Simulation summary

At the r2SCAN level, U2PtC2 (space group I4/mmm) shows a ħω_p (intraband, unscreened) of 3.11 eV, a minimum Drude plasma frequency over polarization directions of 1.61 eV, an energy of the lowest plasmon mode of 16.76 eV, a solar-weighted absorptance of an optically thick sample of 51 %, a luminous transmittance T_lum for a 10 nm thin film of 26 % and a bandwidth of hyperbolic dispersion of 0.00 eV.